Computed values

| Formula | System | Theory | Remark | Result |
|---|---|---|---|---|
| a-InGaZnO (In:Ga:Zn = 3:1:2) | O atom (neighbours Ga at 1.86 Å (which has 5 O), Zn at 1.96 Å (4 O), In at 2.08 Å (6 O); 2.16 Å from the defect) at an O vacancy (charge +2; the missing O was bonded to 2 In and 1 Ga; nearest metals In at 2.2 Å, In at 2.5 Å, Ga at 3.0 Å, Ga at 3.1 Å and In at 3.3 Å), 1 eV smearing, energy calibration from the experimental ZnO peak position | r²SCAN with half a core hole | such values missed their lab check; a learned potential made the glass; includes a lasting rearrangement of the glass | rising-edge energy at 0.25 Mb in the O K-edge absorption spectrum 531.51 eV; O K-edge XAS centroid (528–548 eV) 538.63 eV; E_peak (O K-edge XAS, peak 1 of 2) 535.9 eV; O K-edge XAS peak position (peak 2 of 2) 540.1 eV |
| gaseous WO2 | name: tungsten dioxide | CCSD(T)//ωB97X-D3(BJ) | not checked against measurements; spin-contaminated | EA (adiabatic) 2.07 eV; negative-ion vertical detachment energy 2.26 eV |
| amorphous Al₂O₃ surface at a coverage of 7.2 OH per nm² | surface O atom (bonded to Al, and to Ta of the adsorbate; level with the adsorbate-free surface's top heavy atom) beside intact adsorbed TaCl5, adsorbed at a surface density of 0.90 × 10¹⁴ per cm² | r²SCAN ΔSCF on r²SCAN+rVV10 geometries | its lab check passed, but had no case like this; one small patch, and a learned potential made the glass; the surface is metastable, as it has a lower form; a bond of the surface opens | BE(O 1s) relative to E_vac of the surface prior to adsorption (single-line experimental calibration) 535.30 eV; O 1s chemical shift referenced to the substrate's own O 1s line -0.73 eV; O 1s XPS shift due to initial-state effects, measured from the substrate's own peak -0.04 eV; ΔBE_final(O 1s) vs. substrate peak -0.69 eV |
| cation-codoped polar orthorhombic Hf₀.₅Zr₀.₅O₂ containing Sc (6.25% of cation sites) and Ta (6.25% of cation sites) | at zero stress, single quasirandom Hf₁₄Zr₁₄Sc₂Ta₂O₆₄ supercell without domain walls, tensor axes: 1 long axis, 3 along P (P = 0 in fluorite) | r²SCAN+rVV10 | not checked against measurements | second-order elastic constant C11 385 GPa; second-order elastic constant C22 400 GPa; second-order elastic constant C33 388 GPa; second-order elastic constant C23 129 GPa; second-order elastic constant C13 111 GPa; second-order elastic constant C12 149 GPa |